Computed values

We ran r²SCAN on skutterudite RhSb<sub>3</sub> and found that its average phonon frequency of the Rh atoms is 185 1/cm and its average phonon frequency of the Sb atoms is 139 1/cm. We ran r2SCAN+U on Sr<sub>10</sub>FeRu<sub>4</sub>O<sub>20</sub> [I4/m, no. 87] and found that its average phonon frequency ⟨ω⟩ is 285 1/cm, its first-moment Debye temperature is 546 K, its largest frequency gap in the phonon band structure is 21 1/cm, its phonon zero-point energy E<sub>ZP</sub> is 53.0 meV per atom and its constant-volume specific heat capacity at 298 K is 0.440 J g⁻¹ K⁻¹. We ran r²SCAN on AuIn<sub>5</sub>S<sub>8</sub> [F-43m, no. 216] and found that its average phonon frequency of the Au atoms is 40 1/cm, its average phonon frequency of the In atoms is 116 1/cm and its average phonon frequency of the S atoms is 243 1/cm. When AgTaF<sub>6</sub> [P-31c, no. 163] is calculated with r²SCAN, the average phonon frequency of the Ag atoms is 78 1/cm, the average phonon frequency of the Ta atoms is 170 1/cm and the average phonon frequency of the F atoms is 295 1/cm. We ran r²SCAN on LiPrSn [P63mc] and found that its average phonon frequency ⟨ω⟩ is 169 1/cm, its first-moment Debye temperature is 324 K, its largest frequency gap in the phonon band structure is 155 1/cm, its phonon zero-point energy E<sub>ZP</sub> is 31.4 meV per atom and its constant-volume specific heat capacity at 298 K is 0.260 J g⁻¹ K⁻¹. When CsHSO4 [P21/c] is calculated with r²SCAN, the average phonon frequency of the Cs atoms is 58 1/cm, the average phonon frequency of the H atoms is 1637 1/cm, the average phonon frequency of the S atoms is 665 1/cm and the average phonon frequency of the O atoms is 485 1/cm. When Cu<sub>2</sub>InAlSe<sub>3</sub>S [P1, no. 1] is calculated with r²SCAN, the average phonon frequency of the Cu atoms is 112 1/cm, the average phonon frequency of the In atoms is 124 1/cm, the average phonon frequency of the Al atoms is 308 1/cm, the average phonon frequency of the Se atoms is 158 1/cm and the average phonon frequency of the S atoms is 269 1/cm. When Rb<sub>2</sub>(OH)Br [P2<sub>1</sub>/m, no. 11] is calculated with r2SCAN+rVV10, the average phonon frequency of the Rb atoms is 78 1/cm, the average phonon frequency of the O atoms is 273 1/cm, the average phonon frequency of the H atoms is 1542 1/cm and the average phonon frequency of the Br atoms is 75 1/cm. We ran r2SCAN+rVV10 on C<sub>12</sub>H<sub>12</sub>N<sub>2</sub>O<sub>6</sub> [P-1, no. 2] and found that its average phonon frequency of the C atoms is 880 1/cm, its average phonon frequency of the H atoms is 1674 1/cm, its average phonon frequency of the O atoms is 492 1/cm and its average phonon frequency of the N atoms is 777 1/cm. When alpha-MgPd<sub>3</sub> is calculated with r²SCAN, the average phonon frequency of the Mg atoms is 236 1/cm and the average phonon frequency of the Pd atoms is 131 1/cm. When SiO2 [I-43m] is calculated with r²SCAN, the average phonon frequency of the Si atoms is 615 1/cm and the average phonon frequency of the O atoms is 542 1/cm. When NaY(CO<sub>3</sub>)F<sub>2</sub> [Pnma, no. 62] is calculated with r²SCAN, the average phonon frequency of the Na atoms is 185 1/cm, the average phonon frequency of the Y atoms is 198 1/cm, the average phonon frequency of the C atoms is 1018 1/cm, the average phonon frequency of the O atoms is 497 1/cm and the average phonon frequency of the F atoms is 280 1/cm. We ran r²SCAN on AgCu<sub>2</sub>PdF<sub>8</sub> [C2/m, no. 12] and found that its average phonon frequency of the Ag atoms is 127 1/cm, its average phonon frequency of the Cu atoms is 208 1/cm, its average phonon frequency of the Pd atoms is 178 1/cm and its average phonon frequency of the F atoms is 260 1/cm. We ran r²SCAN on NiGa<sub>2</sub>S<sub>4</sub> [C2, no. 5] and found that its average phonon frequency of the Ni atoms is 174 1/cm, its average phonon frequency of the Ga atoms is 180 1/cm and its average phonon frequency of the S atoms is 264 1/cm. When Sm<sub>2</sub>Sn<sub>2</sub>O<sub>7</sub> [Fd-3m, no. 227] is calculated with r²SCAN, the average phonon frequency of the Sm atoms is 129 1/cm, the average phonon frequency of the Sn atoms is 219 1/cm and the average phonon frequency of the O atoms is 434 1/cm. We ran r²SCAN on BeSnP<sub>2</sub> [I-42d, no. 122] and found that its average phonon frequency of the Be atoms is 481 1/cm, its average phonon frequency of the Sn atoms is 143 1/cm and its average phonon frequency of the P atoms is 299 1/cm. We ran r2SCAN+U+rVV10 on NiRh<sub>2</sub>F<sub>12</sub> [P-1, no. 2] and found that its average phonon frequency of the Ni atoms is 230 1/cm, its average phonon frequency of the Rh atoms is 285 1/cm and its average phonon frequency of the F atoms is 329 1/cm. When Ge5Te6 [R-3m] is calculated with r2SCAN+rVV10, the average phonon frequency of the Ge atoms is 112 1/cm and the average phonon frequency of the Te atoms is 96 1/cm. We ran r²SCAN on GaAl(PO4)2 [C2] and found that its average phonon frequency of the Ga atoms is 252 1/cm, its average phonon frequency of the Al atoms is 487 1/cm, its average phonon frequency of the P atoms is 661 1/cm and its average phonon frequency of the O atoms is 534 1/cm. We ran r2SCAN+rVV10 on Cs<sub>2</sub>AgTaS<sub>4</sub> [Fddd, no. 70] and found that its average phonon frequency of the Cs atoms is 54 1/cm, its average phonon frequency of the Ag atoms is 83 1/cm, its average phonon frequency of the Ta atoms is 150 1/cm and its average phonon frequency of the S atoms is 234 1/cm. We ran r2SCAN+rVV10 on Cs<sub>2</sub>Mn<sub>3</sub>Se<sub>4</sub> [Ibam, no. 72] and found that its average phonon frequency of the Cs atoms is 59 1/cm, its average phonon frequency of the Mn atoms is 169 1/cm and its average phonon frequency of the Se atoms is 132 1/cm. We ran r²SCAN on CaP<sub>4</sub>O<sub>11</sub> [P2<sub>1</sub>/c, no. 14] and found that its average phonon frequency of the Ca atoms is 228 1/cm, its average phonon frequency of the P atoms is 636 1/cm and its average phonon frequency of the O atoms is 528 1/cm. We ran r²SCAN on BiAlO<sub>3</sub> [Pmc2<sub>1</sub>, no. 26] and found that its average phonon frequency of the Bi atoms is 105 1/cm, its average phonon frequency of the Al atoms is 416 1/cm and its average phonon frequency of the O atoms is 438 1/cm. We ran r2SCAN+rVV10 on C<sub>5</sub>H<sub>9</sub>N<sub>2</sub>O<sub>8</sub>Tm [C222<sub>1</sub>, no. 20] and found that its average phonon frequency of the N atoms is 641 1/cm, its average phonon frequency of the H atoms is 1668 1/cm, its average phonon frequency of the Tm atoms is 137 1/cm, its average phonon frequency of the C atoms is 910 1/cm and its average phonon frequency of the O atoms is 480 1/cm.